Ti₃GaO(110) slab (Cmcm), 8.9 Å film
functional: SG4
remark: doubtful: it includes the strain energy of another functional's geometry
surface energy: 2.3 J/m^2

MgPbSe₂(11-20) slab (R3m), 12.0 Å film
functional: r²SCAN+rVV10
surface energy: 0.5 J/m^2

L12 NbRu₃(311) slab, 3.5 Å film
functional: DFT-PBEsol
surface energy: 3.2 J/m^2

IrRh₂Pt(11-20) slab (R-3m), 12.2 Å film
functional: DFT-HSE06
remark: doubtful: it includes the strain energy of another functional's geometry
surface energy: 2.7 J/m^2

Co₆GaAl₅(010) slab (Cmmm), 6.0 Å film
functional: DFT-HSE06
remark: doubtful: it includes the strain energy of another functional's geometry
surface energy: 2.6 J/m^2

LiC₂HO₂(010) slab (P-1), 4.7 Å film
functional: optB88-vdW
surface energy: 0.4 J/m^2

Y₃PdAg₂(110) slab (P4/mmm), 7.5 Å film
functional: PET-MAD-S 1.6 (machine-learned potential)
surface energy: 1.1 J/m^2

KMnTe2 (I-4m2), (100) surface, 4.3 Å film
functional: DFT-HSE06
remark: doubtful: it includes the strain energy of another functional's geometry
surface energy: 0.3 J/m^2

MgCuS₂(11-20) slab (P3m1), 3.8 Å film
functional: DFT-PBEsol
surface energy: 0.4 J/m^2

Ta₅W₄Al(110) slab (P4/mmm), 9.2 Å film
functional: DFT-HSE06
remark: doubtful: it includes the strain energy of another functional's geometry
surface energy: 2.9 J/m^2

NbCu2Zn3 (P4/mmm), (110) surface, 4.0 Å film
functional: DFT-HSE06
remark: doubtful: it includes the strain energy of another functional's geometry
surface energy: 1.4 J/m^2

Sc₅SbSe₄(100) slab (Immm), 11.0 Å film
functional: DFT-HSE06
remark: doubtful: it includes the strain energy of another functional's geometry
surface energy: 0.4 J/m^2